Simulation summary

The reaction O-SiH(NMe2)2* + H2O → O-SiH(NMe2)(OH)* + HNMe2 (co-reactant's ligand exchange; following O-H* + SiH(NMe2)3 → O-SiH(NMe2)2* + HNMe2; the grafted Si is bonded to one O of the surface) on amorphous SiO2 surface bearing 4.1 OH groups per nm² (1.45 nm² cell) was studied in RPBE//r²SCAN+rVV10 (remark: r2SCAN+rVV10 missed its lab check on barriers; a higher saddle may lie on the way; one patch of a glass that a learned potential made), where its activation barrier, largest rise from a minimum to a saddle equals 0.45 eV and its apparent activation energy (TS relative to the separated reactants) equals 0.35 eV.